r2SCAN meta-GGA predicts that HfSiGe2O8 in Cmm2 (remark: without LO-TO splitting) has a top optical phonon of 882 cm⁻¹.

r2SCAN meta-GGA predicts that CsKPdCl₄ in Pmmm (under biaxial strain of -3% in the (001) plane) (remark: without LO-TO splitting) has a top optical phonon of 325 cm⁻¹.

r2SCAN+D3(BJ) predicts that InGeO₃ in P3̄1m has a hole mass (harmonic mean over directions) of 0.847 m_e.

evGW0@r2SCAN predicts that In₂AlN₃ in P6₃mc (remark: doubtful: differences from other cells or methods may come from unequal k-meshes, smearings or other settings) has a computed band gap of 1.20 eV.